Calculated properties

According to HSE06, a technetium atom occupying a silicon lattice site in low quartz (silicon dioxide) (charge +1, spin 1, about C2 symmetry, nucleus: Tc with 4 O at 1.80 Å, part of the defect and with the most spin) has a spin-up minus spin-down electron count in the atom's Voronoi cell of 1.379 electrons, a Ns↑ − Ns↓ in the atom's PAW sphere of 0.005 electrons, an atomic p spin population ρp (PAW sphere) of -0.006 electrons, an integrated d spin density inside the atomic PAW sphere of 1.364 electrons and a f-electron spin density integrated over the atomic PAW sphere of -0.001 electrons.
According to r2SCAN, V_O + F near the interface of a-Al2O3 on a-InGaZnO4 (z = 0.2 Å into amorphous InGaZnO4, with z = 0 at interface 1) (remark: one site in one model; a lower structure may be missing; not checked against measurements) has an Eb(F) referenced to F interstitial 6.3 Å inside a-InGaZnO4, bound > 0, EF = EV of a-InGaZnO4 of 1.65 eV.
At the ωB97M-V/SMD//B3LYP-D4 level, the first transition state in the aqueous cleavage of the Si-F bond of Si(OH)3-F by acid hydrolysis with H3O⁺ (6 further explicit waters, etchant at 1 mol/L, associative path; at this point: Si-O forms) shows a Si-F Wiberg bond order (bond to the leaving group) of 0.56, an IAO-derived charge of the silicon center of 1.96 e, a partial charge on the leaving fluorine from intrinsic atomic orbital analysis of -0.62 e and a Wiberg bond index (WBI) for the incipient Si–O bond of 0.22.
According to r²SCAN+rVV10//rev-vdW-DF2, the cleavage of Si2H6* into SiH3SiH2* and H* on the (111) face of rhodium predosed with 2.5 Me-amd per square nanometre (1.57 nm² cell, Me-amd: N,N'-dimethylacetamidinate) (remark: the same calculation in rev-vdW-DF2 missed its lab check on clean surfaces' barriers; an adsorbate has partly split; the saddle has no imaginary mode on a rigid slab; the saddle is mainly another motion than the bond's breaking; the slab's lower magnetic state isn't used; further bonds break past the saddle) has an activation barrier for the back reaction starting from separately adsorbed products of 5.29 eV.
According to PBEsol on HSE06 geometries, Mg on Si's site next to O on C's site in 4H-SiC [P63mc] (4H polytype, charge -1, spin 1/2, on the hexagonal site of C and the quasi-cubic site of Si, about Cs symmetry, nucleus: Si with 3 C at 1.84 Å, with the most spin) has a spin-up minus spin-down electron count in the atom's Voronoi cell of 0.292 electrons.
At the r²SCAN with HSE06 band edges level, the arsenic interstitial in GaAl3P4 [P-43m] (ordered alloy, at the chemical-potential limit that minimizes the defect formation energy, μ_As = 0 eV referenced to the element) (remark: a lower state may be missing; the defect may not keep this charge in a larger cell; an unsure finite-size correction; not checked against measurements) shows a defect formation energy of the +5 charge state for EF at the valence band edge of 2.61 eV.
At the HSE06 on r²SCAN geometries level, InSb (F-43m) with Ca replacing 3.12% of the In atoms (4.5×10²⁰ cm⁻³) (periodic impurity array (q = 0), undoped r2SCAN+rVV10 latt. params., w/o SOC) (remark: not checked against measurements) shows a ΔE_VBM (doped minus undoped, host cores aligned) of 0.032 eV, a Bloch spectral weight of the VB edge of 97 %, a Ca contribution to the valence band maximum of 1.1 %, a conduction-band shift ΔEc relative to the undoped crystal, aligned at the host cores of 0.102 eV, a Bloch character retained by the conduction band edge of 90 % and a Ca character of the CBM of 0.1 %.
At the r²SCAN on r²SCAN+rVV10 geometries level, a surface Al atom (bonded to 4 O, and to N of the adsorbate; 1.8 Å below the adsorbate-free surface's top heavy atom) beside intact adsorbed Zr(NMe2)4 on a-Al2O3 (7.2 OH/nm²) (areal coverage of 0.45 per square nanometer) (remark: one small patch, and a learned potential made the glass; the surface is metastable, as it has a lower form; at best metastable, as a reacted form is lower) shows a ground-state Bader charge of Al of 2.50 e and a net Bader charge of the core-ionized aluminum atom, core-hole charge included of 2.90 e.
At the HSE06-D3(BJ)//r²SCAN+rVV10 level, the reaction Ti(NMe2)* + 3 F* → Ti vacancy + TiF3(NMe2)(g) at a top Ti atom (originally bonded to 4 O and 2 F) on fluorinated anatase TiO2(101), with 10.3 F per nm² (1.16 nm² cell) (remark: not checked against measurements) shows an energy to desorb the etch product of 4.15 eV.
According to PBEsol, PtAl2 (platinum dialuminide) [Fm-3m] (fluorite-type structure, at 2 GPa hydrostatic tension, shear on (001) along [110] with other stresses relaxed, stress and strain relative to the dilated state) (remark: past the first instability in r2SCAN) has a shear stress (true) at 35% applied shear strain of 10.9 GPa and a shear stress (true) at 35.9% applied shear strain of 11.1 GPa.
At the HSE06 on r²SCAN geometries level, a single interstitial Rh atom in a-SiBCN:H with 8% H (EF at midgap) (remark: not checked against measurements; the glass is a bond-switching model; no lower charge was tried; the guest binds to a flaw of the glass in some cells; charge or spin leaves the guest in some cells) shows a lowest-energy charge state of 1 e.
According to HSEsol, a silicon atom occupying a germanium lattice site neighboring an aluminum atom occupying a germanium lattice site in argutite (germania) (lowest-energy structure taken separately for each charge) (remark: its two charges lie on unlike sites or axes; not checked against measurements) has an ε(0/1−) − Ev of 0.30 eV, a pressure derivative of the (0/-1) level position above the valence-band maximum of -4 meV/GPa and a rate of change with pressure of EC − ET for the (0/-1) level of 56 meV/GPa.
At the RPBE//rev-vdW-DF2 level, the reaction SiH4* → SiH3* + H* on Si-terminated tetragonal MoSi2(112) precovered with 3.6 (Cp) per nm² (periodic surface cell of 1.65 square nanometres) (remark: the barrier may be too high, as the path starts above the reactants' lowest state; the layer rearranges into a higher form than its reference, and a lower one may exist; the search may have missed a lower arrangement of the layer) shows an ETS relative to the gas-phase reactant of 1.61 eV.
At the ωB97M-V/C-PCM//B3LYP-D4 level, Si–N bond cleavage in the silicon nitride cluster model Si(NH2)F2-N(SiH3)2 by HF with H3PO4 in aqueous solution (associative mechanism, 3 additional explicit waters, preformed etchant complex at 1 mol/L) (remark: this method missed its lab check; another of the molecules may react from a side branch more easily; rough, as its top isn't a saddle; ωB97M-V's Si-N barriers are far below those from measured etch rates) shows a Gibbs free energy barrier at 25 °C (largest rise from the reactants or any preceding minimum) of 34.6 kJ mol⁻¹ and a lg(k/s⁻¹) per bond from Eyring theory at 25 °C and c(preassociated etchant) = 1 mol/L of 6.7.
At the HISS level, a regular Zr-O bond near the interface of orthorhombic Hf0.5Zr0.5O2(100) on amorphous SiO2 (0.6 Å into the orthorhombic Hf0.5Zr0.5O2 from interface 1, total charge 0, reaction: Zr-O + H2O → Zr-OH + H-O) (remark: one path at one site in one model; a route with other bond changes is lower; not checked against measurements) shows an apparent reaction barrier measured from the isolated neutral site and gaseous H2O of 0.34 eV.
According to LAK on r²SCAN geometries, an O atom (bonded to 3 In and 1 Ga; 3.49 Å from the defect) at interstitial H (charge +1; as a hydroxyl; nearest metals Ga at 2.4 Å, In at 2.6 Å, In at 2.7 Å, In at 2.9 Å and Ga at 3.1 Å) in amorphous oxide of In and Ga in the atomic ratio 1:2 (remark: such values missed their lab check; a learned potential made the glass) has a ¹⁷O C_Q of 1.31 MHz.